- O interstitial near the Si(111) interface with SiO<sub>2</sub>, 0.7 Å into the Si from interface 2, bonded to 2 Si at charge 0, bonded to 2 Si at charge -2: DFT-HSE06 (remark: one site in one model; its rebonding leaves an atom further out short of a bond; its depth differs with its charge; this method missed its lab check) isotropic Si-29 hyperfine coupling of the atom with the most spin (charge state -1) -220.6 MHz